First-principles data

compound	system	functional	remark	result
the reaction Ru(C2H5)Cp(CO)2* → Ru(C2H5)Cp(CO)* + CO* on Ru(10-11)	-	r2SCAN+rVV10//rev-vdW-DF2	this method puts whole depositions too far uphill; a bond is so stretched that an adsorbate may be little more than its pieces	reaction energy at infinite separation of the adsorbed species -1.30 eV
a-La2Si2O7	reaction Si-O + CH3OH → Si-OCH3 + H-O of one molecule with one Si-O bond, mean value for 3 representative bonds	r2SCAN on r2SCAN+rVV10 geometries	the same calculation in r2SCAN+rVV10 missed its lab check on reaction energies; a learned potential made the glass; the search is unsure in glasses with a metal	ΔEr with respect to the isolated gas molecule and the empty glass host (exothermic if < 0) 1.69 eV
the reaction SiF3N(CH3)2* → SiF2N(CH3)2* + F* on Si/Ti-terminated C54-TiSi2(131) (axes a < b < c)	-	RPBE//rev-vdW-DF2	not checked against measurements	reaction energy at infinite separation of the adsorbed species -1.33 eV
AlHF* → AlF* + H* on the Al-terminated D0₂₃ ZrAl3(110) surface	-	RPBE//rev-vdW-DF2	this method puts whole depositions too far uphill	reaction energy at infinite separation of the adsorbed species 0.09 eV
bare β-Si3N4(0001)	reaction H2O → OH* + H* (dissociative adsorption), 1.50 nm² cell	rev-vdW-DF2//r2SCAN+rVV10	not checked against measurements	reaction energy from the separated reactants to the product, at the best site found -3.85 eV
(001)-(2×1) surface of Si with a Ge surface layer one atom thick, clean away from the reaction site	reaction B(C2H5)2* → BC2H5* + H* + C2H4(g) (β-hydride elimination; the group's β H atom goes to a surface Ge atom that is three or more bonds from its site) at the two atoms of one dimer (Ge-B(C2H5)2 and Ge-H), in-plane supercell area 2.36 nm²	rev-vdW-DF2//r2SCAN+rVV10	not checked against measurements	net reaction energy to the desorbed, separated products 2.29 eV
reaction Hf(N(CH3)2)3(NH2)* → Hf(HN(CH3)2)(N(CH3)2)2(NH)* on Hf/N-terminated HfN(100)	-	RPBE//rev-vdW-DF2	this method puts whole depositions too far uphill	reaction energy at infinite separation of the adsorbed species 0.35 eV
the reaction CH2CCH* → CH2C* + CH* on Al/Ru-terminated RuAl(110)	-	RPBE//rev-vdW-DF2	not checked against measurements	reaction energy at infinite separation of the adsorbed species -0.40 eV
reaction SiCH3* + H* → CH4* + Si* on Mo/Si-terminated tetragonal MoSi2(110)	-	rev-vdW-DF2	not checked against measurements	reaction energy at infinite separation of the adsorbed species 0.01 eV
reaction Cu(P(CH3)3)(acac)* → Cu(P(CH3)3)* + acac* on Al-terminated θ-CuAl2(001) precovered with 10.9 Al per nm²	1.83 nm² cell, acac: acetylacetonate	r2SCAN+rVV10//rev-vdW-DF2	this method puts whole depositions too far uphill; the surface itself rearranges; an adsorbed state may be short-lived; it may split as it lands; the layer rearranges into a higher form than its reference, and a lower one may exist	reaction energy at infinite separation of the adsorbed species -1.69 eV
otherwise Cl-terminated Ge(001)-(2×1)	reaction SnCl2(g) → SnCl2* (addition to dangling bonds; the Sn atom bridges the two sites) at the two atoms of one dimer (bare Ge and bare Ge), in-plane supercell area 2.56 nm²	rev-vdW-DF2//r2SCAN+rVV10	not checked against measurements	reaction energy ΔE, separated reactants → product -0.51 eV
splitting of surface-bound Ta(CH3O)4 into surface-bound Ta(CH3O)3 and CH3O on the nitrogen-terminated (10-11) face of the epsilon phase of TaN	-	r2SCAN+rVV10//rev-vdW-DF2	this method puts whole depositions too far uphill	reaction energy at infinite separation of the adsorbed species -0.20 eV